Compound, Space group, Functional, Mean electron effective mass [electron masses]
rhombohedral ordered Sc0.5In0.5N, R-3m, PBE, 0.71